{"compound": "amorphous SiO2 with 4.1 OH/nm²", "system": "H2 adsorbed on a full inhibitor layer of benzotriazole (bound by benzotriazole + OH* → C6H4N3* + H2O; 2.1 per nm²), 1.45 nm² cell", "method": "ωB97M-V//r²SCAN+rVV10", "remark": "r2SCAN+rVV10 missed its lab check on layers' densities and losses; one patch of a glass that a learned potential made; the slab has a lower form", "molecular adsorption energy (negative if bound) [eV]": -0.09}